DFT results

Hf2TiRh9 in P4/mmm, no. 123 by DFT (r2SCAN) => E_f -0.74 eV atom⁻¹
CoRu3As8 in P2/m, no. 10 by DFT (r2SCAN) => C46 -4.1 GPa
La3BiN in P6_3/mmc, no. 194 by r2SCAN+rVV10 (remark: metallic, and in good metals electrons carry most of the heat) => K/μ 2.07, vl 3.48 km s⁻¹, shear wave velocity 1.88 km s⁻¹, vm 2.10 km s⁻¹, Debye temperature 210 K, minimum lattice contribution to the thermal conductivity 0.45 W/m·K
Sc2HfCo3 in P4/mmm, no. 123 by DFT (r2SCAN) => abs(CQ) for Hf 318 MHz, highest Hf NQR frequency 68.1 MHz